DFT results

formula, space group, case, theory, remark, result
tetragonal LaVO4, I41/amd, "Ru substituting for V, 1 in 6", r²SCAN, -, net spin moment of the cell 1 μB; largest spin moment on one atom 0.652 μB
CsSnF3, Pnma, "neutral F vacancy (site 2 of 3), 40-atom cell", GGA-PBEsol, -, net spin moment of the cell 1 μB; largest spin moment on one atom 0.104 μB
trirutile-type NiO6Ta2, -, "Ga incorporated on the Ni sublattice, 1 in every 4 substituted", AM05+U, -, net spin moment of the cell 5.068 μB; largest spin moment on one atom 1.671 μB
ordered Cd0.8Zn0.2S, I-4, "As incorporated on the S sublattice (next to 4 Cd), 1 in every 15 substituted", GGA-PBEsol, "doubtful: the moment doesn't fit the electron count, so bands are partly filled on this k-mesh", net spin moment of the cell 0.781 μB; largest spin moment on one atom 0.168 μB
Fe3Nb3O11S, P1, well-separated dopants, SCAN+rVV10, "not the ground state; doubtful: the run may have ended in a false, metastable or unconverged electronic or spin state", net spin moment of the cell 28 μB
MgNi4O8, R-3m, "N incorporated on the O sublattice (3-fold site), x_N = 3.12%", vdW-DF-cx, -, net spin moment of the cell 6.939 μB; largest spin moment on one atom 1.356 μB
Li2NiO3, C2/m, "Cu substituting for Ni, 1 in 8", LDA+U, -, net spin moment of the cell 0.999 μB; largest spin moment on one atom 0.400 μB
Cd3Mg3S5Te, Cm, "P incorporated on the S sublattice (site 3 of 5), 1 in every 15 substituted", mTASK, doubtful, net spin moment of the cell 0.015 μB; largest spin moment on one atom 0.143 μB
As4Ga5InSb2, P3m1, "neutral As antisite on the Ga site (site 2 of 5), supercell size: 36 atoms", r²SCAN, doubtful, net spin moment of the cell 0.250 μB; largest spin moment on one atom 0.062 μB
BaS3Sr2, P-3m1, "neutral Sr-site vacancy, supercell size: 24 atoms", GGA-PBEsol, "doubtful: the moment doesn't fit the electron count, so bands are partly filled on this k-mesh", net spin moment of the cell 1.667 μB; largest spin moment on one atom 0.214 μB
KScSeTe, R3m, "neutral Sc antisite on the K site, supercell size: 28 atoms", GGA-PBEsol, "doubtful: the moment doesn't fit the electron count, so bands are partly filled on this k-mesh", net spin moment of the cell 1.406 μB; largest spin moment on one atom 0.374 μB
B-Nb2O5, -, "Y incorporated on the Nb sublattice, 1 in every 8 substituted", vdW-DF, -, net spin moment of the cell 2 μB; largest spin moment on one atom 0.666 μB
AuCoF6, -, "neutral F-site vacancy (site 2 of 3) in a sheet, supercell size: 32 atoms", r²SCAN, -, net spin moment of the cell 15 μB; largest spin moment on one atom 2.998 μB
Sb2Se2Te, R3m, "Re incorporated on the Sb sublattice (next to 6 Se), x_Re = 25%", BEEF-vdW, doubtful, net spin moment of the cell 0.157 μB; largest spin moment on one atom 0.127 μB
EuKS4Si, P21/m, "Ga incorporated on the Si sublattice, 1 in every 4 substituted", GGA-PBEsol, doubtful, net spin moment of the cell 26.48 μB
MoVTe4, P-3m1, "Sb substituting for V, 1 in 6", r²SCAN, "doubtful: the moment doesn't fit the electron count, so bands are partly filled on this k-mesh", net spin moment of the cell 5.75 μB; largest spin moment on one atom 1.688 μB